Task: estimate the r2SCAN result for Nb₂Co₃Ga (P6₃/mmc).
Answer: magnetic moment at the Nb site 0.41 μ_B, magnetic moment at the Co site 1.90 μ_B and magnetic moment at the Ga site -0.03 μ_B

Task: estimate the r2SCAN result for Na₂MgRhF₈ (Cmmm).
Answer: magnetic moment at the Rh site 0.57 μ_B

Q: What does r²SCAN+U give for Mg₁₄CoCrO₁₆ (P4/mmm)?
A: The magnetic moment at the Co site is 2.20 μ_B and the magnetic moment at the Cr site is 2.84 μ_B.

Q: What does r²SCAN+U+rVV10 give for AgMn₂I₆ (P-31m)?
A: The magnetic moment at the Ag site is -0.09 μ_B, the magnetic moment at the Mn site is 4.52 μ_B and the magnetic moment at the I site is -0.05 μ_B.